DFT results

| Formula | Space group | Theory | Result | experiment |
|---|---|---|---|---|
| ordered GaSb₀.₅P₀.₅ | I-42d | AMSET without the carriers' screening of phonons (r²SCAN's bands fitted to HSE06's, with spin-orbit coupling) | fraction of hole scattering due to polar phonons in the pure crystal at 600 K 84 %; p-type power factor anisotropy at 600 K (AMSET, best-axis peak over worst-axis value at the same doping) 1.0; (S²σ)_max for hole doping along the highest-PF axis (AMSET, T = 600 K) 40.6 μW/(cm K²); σ (p = 10¹⁹ cm⁻³, 600 K, AMSET) 142 S/cm; AMSET carrier mobility at a p-type doping level of 10¹⁹ cm⁻³ and T = 600 K 89 cm²/(V s) | - |
| defect chalcopyrite In₂HgTe₄ | I-4 | r²SCAN | bulk elastic modulus 25 GPa | In2HgTe4 (defect stannite, I-42m): bulk modulus = 29.9 GPa (single crystal, 77 K, ultrasonic) |